GGA-PBE run on B2 ruthenium aluminide (Pm-3m), (1 1 0) surface plane, slab thickness = 17.0 Å finished: work function = 4.71 eV
GGA-PBE run on Sr3Zn4Sb4 (strontium zinc antimonide) (C2/m) finished: near-Fermi-level density of states (DOS, window half-width ≈ 0.4 eV) = 0.347 states/eV per atom
GGA-PBEsol run on neodymium hexaboride (Pm-3m), neutral B monovacancy, 28 atoms per supercell finished: average displacement of first-nearest-neighbor atoms away from the defect site = -0.026 Å, maximum change in position of a host atom = 0.065 Å
HSE06@PBE run on Ga2AlP2As (P3m1), (11-20) surface, 5.9 Å film finished: VBM depth below vacuum = 5.85 eV